When Ag2BaGeSeS3 (Cm) is calculated with r2SCAN+rVV10 shifted to the HSE06 gap, the RI at 589 nm (vibration direction 4° from a) is 2.50, the n_b(589 nm) is 2.73 and the refractive index at 589 nm nearly normal to the ab plane is 2.76.

We ran r2SCAN on UHSe (P-6m2) and found that its average Bader charge of U is 1.79 e, its average Bader charge of H is -0.60 e and its average Bader charge of Se is -1.19 e.